DFT results

Calculations on C5H10Cl4N3O2P3 (P-1) with r²SCAN+rVV10 yield an energy separation between the two highest valence bands of 0.00 eV. Calculations on PrErS3 (P21/m, monoclinic) with r2SCAN yield an energy separation between the two highest valence bands of 0.06 eV. With r2SCAN, we obtain for Ho(SO4)F (Pnma, orthorhombic) an energy separation between the two highest valence bands of 0.04 eV. With r2SCAN, we obtain for Ac2Zr2O7 (Fd-3m, cubic) an energy separation between the two highest valence bands of 0.00 eV. With r2SCAN, we obtain for Tl2SnF6 (P-3m1) an energy separation between the two highest valence bands of 0.00 eV. Calculations on Cu3Ta7O19 (P63/m, hexagonal) with r2SCAN yield an energy separation between the two highest valence bands of 0.00 eV. Calculations on NaLaNb2O7 (I-4m2, tetragonal) with r2SCAN yield an energy separation between the two highest valence bands of 0.00 eV. With r²SCAN+rVV10, we obtain for C8H12N2O3 (P21, monoclinic) an energy separation between the two highest valence bands of 0.00 eV.